Computed values

PBEsol predicts that Au1 In2 (space group #123) has an electronic DOS in a window of about ±0.2 eV centered on the Fermi energy of 0.336 states/eV per atom, a ħω_p (directional average) of 6.908 eV, a ħω_p,ab of 7.099 eV, a c-axis unscreened plasma energy of 6.508 eV, an orientation-averaged ρλ product of 12.04 10⁻¹⁶ Ω m² and a product of resistivity and electron mean free path in the ab plane of 11.71 10⁻¹⁶ Ω m².

rVV10 gives Se6 Sn1 Ta1 Ti1 (space group #156) (+1% biaxial strain in the (10-10) plane) an electronic DOS in a window of about ±0.2 eV centered on the Fermi energy of 0.388 states/eV per atom, a strain-induced change in total energy of 1.194 meV/atom and an average in-plane stress (σ_xx + σ_yy)/2 (tensile > 0) of 0.765 GPa.

optB88-vdW gives Cu1 Rh2 Zn3 (space group #65) an electronic DOS in a window of about ±0.2 eV centered on the Fermi energy of 0.188 states/eV per atom.

LDA predicts that LaCoSn5 (space group P4/mmm) has an electronic DOS in a window of about ±0.2 eV centered on the Fermi energy of 0.550 states/eV per atom.

LDA gives Ag1 Ta2 W2 (space group #139) (on the lattice of Ta2W2Ru) an electronic DOS in a window of about ±0.2 eV centered on the Fermi energy of 0.807 states/eV per atom.

optB88-vdW gives Ag2 Zn1 (space group #139) (-1.2% biaxial strain in the (100) plane) an electronic DOS in a window of about ±0.2 eV centered on the Fermi energy of 0.283 states/eV per atom, an average electron speed at the Fermi level of 11.64 10⁵ m/s and an average in-plane stress (σ_xx + σ_yy)/2 (tensile > 0) of -0.963 GPa.

AM05 gives YIrCoSi2 (space group I-4m2) (on the lattice of CaIrCoSi2) an electronic DOS in a window of about ±0.2 eV centered on the Fermi energy of 0.436 states/eV per atom.

sX-LDA gives 1T-tantalum(IV) telluride (space group #164) an electronic DOS in a window of about ±0.2 eV centered on the Fermi energy of 0.501 states/eV per atom and an average electron speed at the Fermi level of 5.955 10⁵ m/s.

PBEsol gives Hf4RhAg (space group P4/mmm) an electronic DOS in a window of about ±0.2 eV centered on the Fermi energy of 0.538 states/eV per atom, a G_VRH of 58.89 GPa, a modulus of elasticity (Hill average) of 154.9 GPa, a C11 of 210.5 GPa, a C12 of 105.0 GPa and a C13 of 113.5 GPa.

r2SCAN+rVV10 gives Mo2 Nb1 W1 (space group #123) an electronic DOS in a window of about ±0.2 eV centered on the Fermi energy of 0.445 states/eV per atom and an average electron speed at the Fermi level of 7.633 10⁵ m/s.

HISS predicts that Cu2 Ir1 (space group #164) has an electronic DOS in a window of about ±0.2 eV centered on the Fermi energy of 0.500 states/eV per atom and an average electron speed at the Fermi level of 5.409 10⁵ m/s.

MN15-L predicts that Cu1 Pd2 Zn1 (space group #225) has an electronic DOS in a window of about ±0.2 eV centered on the Fermi energy of 0.160 states/eV per atom and an average electron speed at the Fermi level of 10.32 10⁵ m/s.

r2SCAN gives Co1 Cu2 Ni3 (space group #10) an electronic DOS in a window of about ±0.2 eV centered on the Fermi energy of 0.782 states/eV per atom, a degree of spin polarisation around E_F of -60.50 % and a maximum spin magnetic moment on a single atom of 2.087 μ_B.

r2SCAN predicts that Cu3 Sc4 (space group #166) has an electronic DOS in a window of about ±0.2 eV centered on the Fermi energy of 0.812 states/eV per atom.

HISS gives Hf2SnSb3 (space group P-4m2) (+1.5% biaxial strain in the (100) plane) an electronic DOS in a window of about ±0.2 eV centered on the Fermi energy of 0.311 states/eV per atom, a strain-induced change in total energy of 5.474 meV/atom and an average in-plane stress (σ_xx + σ_yy)/2 (tensile > 0) of 2.372 GPa.

PBEsol predicts that Ir1 Ni1 W2 (space group #25) has an electronic DOS in a window of about ±0.2 eV centered on the Fermi energy of 0.639 states/eV per atom and an average electron speed at the Fermi level of 4.328 10⁵ m/s.